## AlFe3Ni24Si4 (110) (Pm-3m)
DFT-r2SCAN results
surface energy per unit area: 2.50 J m-2

## Cl3CuSn (10-11) (R3c)
DFT-r2SCAN results
surface energy per unit area: 0.10 J m-2

## La2N3NbO3Ti (11-20) (R3)
DFT-r2SCAN results
surface energy per unit area: 1.45 J m-2

## In3Li3Sn5 (201) (P-42m)
r2SCAN+rVV10 results
remark: perhaps lowered by a distortion
surface energy per unit area: 0.71 J m-2

## Mn5BeB2 (I4/mcm), (101) surface
DFT-r2SCAN results
surface energy per unit area: 2.64 J m-2

## Fe2IrPd (0001) (R-3m)
DFT-r2SCAN results
surface energy per unit area: 1.78 J m-2

## Al2B6Cr4NiTc2 (131) (Cmmm), no spin
DFT-PBEsol results
surface energy per unit area: 2.58 J m-2

## Na8O6Ti (112) (I-4)
DFT-r2SCAN results
surface energy per unit area: 0.42 J m-2

## As2Au2CaSr (10-11) (P-62m)
r2SCAN+rVV10 results
remark: perhaps lowered by a distortion
surface energy per unit area: 0.81 J m-2

## reidite (O4SiZr) (I41/a), (001) face
DFT-r2SCAN results
surface energy per unit area: 1.15 J m-2

## CaMg4P6Zn4 (01-13) (P-3m1)
DFT-r2SCAN results
surface energy per unit area: 0.58 J m-2

## Al2O4V (103) (P4122)
DFT-r2SCAN results
remark: may be polar
surface energy per unit area: 1.95 J m-2